First-principles data

Rb3SbF6 (R3), (0001) biaxial strain, ε_∥ = +2%, ε_⊥ = 0 by DFT (PBEsol) => strain energy E_s 2.502 meV atom⁻¹, direction-averaged in-plane stress σ_ip (positive for tension) 1.312 GPa
CuHg2AlTe4 (Pmn21), under uniaxial strain of -1% in the [100] direction by PET-OMAD-S+D3(BJ) (machine-learned potential) => strain energy E_s 0.396 meV atom⁻¹, uniaxial stress (tension positive) -0.426 GPa
C40 CrSi2, under uniaxial strain of -2% in the [11-20] direction by r2SCAN meta-GGA => strain energy E_s 6.420 meV atom⁻¹, uniaxial stress (tension positive) -9.041 GPa
O1-NiO2, uniaxial strain ∥ [1-100]: +1.6%, transverse dimensions constant by r2SCAN+rVV10 => strain energy E_s 2.670 meV atom⁻¹, uniaxial stress (tension positive) 6.252 GPa
Fe7Ni (Pmmm), -2% biaxial strain in the (100) plane by DFT (PBEsol) (remark: doubtful) => strain energy E_s 4.867 meV atom⁻¹
Be2HgZn2Se5 (R3m), -0.75% uniaxial strain along [11-20] by PET-OMat-S (machine-learned potential) => strain energy E_s 0.276 meV atom⁻¹, uniaxial stress (tension positive) -0.531 GPa
Ge3As2Sb (C2/m), under biaxial strain of +1.5% in the (001) plane by optPBE-vdW => strain energy E_s 2.864 meV atom⁻¹, direction-averaged in-plane stress σ_ip (positive for tension) 1.168 GPa
C3H9ClSi (P21/m), +2% biaxial strain in the (100) plane by rVV10 => strain energy E_s 0.451 meV atom⁻¹, direction-averaged in-plane stress σ_ip (positive for tension) 0.318 GPa
HfPtGe (Pnma), +1.5% biaxial strain in the (010) plane by HSE12s => strain energy E_s 6.897 meV atom⁻¹, direction-averaged in-plane stress σ_ip (positive for tension) 4.299 GPa
C4H8N2O4 (C2/m), under +1.2% shear between [100] and [010] by PET-MAD-S 1.6+D3(BJ) (machine-learned potential) => strain energy E_s 0.051 meV atom⁻¹, shear stress component 0.157 GPa
Cr3Re4 (I4/mmm), +0.75% shear strain between [100] and [001] by MACE-MPA-0 (machine-learned potential) => strain energy E_s 0.275 meV atom⁻¹, shear stress component 0.872 GPa
C4H10N2O2 (Pnma), under biaxial strain of +1.6% in the (100) plane by SevenNet-l3i5+D3(BJ) (machine-learned potential) => strain energy E_s 0.684 meV atom⁻¹, direction-averaged in-plane stress σ_ip (positive for tension) 0.702 GPa
Sr4Te3S (Pm-3m), +2% uniaxial strain along [001] by DFT (PBEsol) => strain energy E_s 3.381 meV atom⁻¹, uniaxial stress (tension positive) 1.576 GPa
TaAs (I41md), +1% uniaxial strain along [100] by optPBE-vdW => strain energy E_s 0.812 meV atom⁻¹, uniaxial stress (tension positive) 1.486 GPa
Zr2Mo3WO16 (P1), (001) biaxial strain, ε_∥ = +1%, ε_⊥ = 0 by r2SCAN meta-GGA => strain energy E_s 1.712 meV atom⁻¹, direction-averaged in-plane stress σ_ip (positive for tension) 2.498 GPa
NiTi (P-3), +0.5% uniaxial strain along [0001] by EAM (force field) (remark: doubtful) => strain energy E_s 0.244 meV atom⁻¹, uniaxial stress (tension positive) 1.096 GPa
FeCo3Ni4 (Immm), -0.8% biaxial strain in the (100) plane by EAM (force field) => strain energy E_s 0.744 meV atom⁻¹, direction-averaged in-plane stress σ_ip (positive for tension) -1.393 GPa
α-Mg2C3, under biaxial strain of -2% in the (001) plane by DFT (PBEsol) => strain energy E_s 6.129 meV atom⁻¹, direction-averaged in-plane stress σ_ip (positive for tension) -3.837 GPa
CdAs2 (I4122), under biaxial strain of -0.8% in the (100) plane by PET-OMAD-S (machine-learned potential) => strain energy E_s 0.469 meV atom⁻¹, direction-averaged in-plane stress σ_ip (positive for tension) -0.377 GPa
Hf2Zr6ON (Fm-3m), under uniaxial strain of -1% in the [110] direction by SevenNet-0 (machine-learned potential) => strain energy E_s 0.671 meV atom⁻¹, uniaxial stress (tension positive) -1.160 GPa
ScInPbCl6 (P312), +1.5% uniaxial strain along [0001], other dimensions held by MACE-MPA-0 (machine-learned potential) => strain energy E_s 0.297 meV atom⁻¹, uniaxial stress (tension positive) 0.182 GPa
AgHF2 (P63/mmc), under biaxial strain of +2.4% in the (0001) plane by r2SCAN meta-GGA => strain energy E_s 0.958 meV atom⁻¹, direction-averaged in-plane stress σ_ip (positive for tension) 0.494 GPa
Hf6Zn4InPb (I4/mmm), +2% biaxial strain in the (001) plane by HSE06 hybrid DFT (remark: doubtful) => strain energy E_s 7.070 meV atom⁻¹
Pb4Cu4TeSSe4 (P-1), under biaxial strain of +2.4% in the (100) plane by vdW-DF3-opt2 => strain energy E_s 2.126 meV atom⁻¹, direction-averaged in-plane stress σ_ip (positive for tension) 0.613 GPa